Computed values

2H-molybdenum disulfide (P63/mmc), at 2 gigapascals | DFT-r2SCAN (remark: doubtful: it includes the strain energy of another functional's geometry) | enthalpy relative to the octahedral (1T) structure: -293.5 meV/atom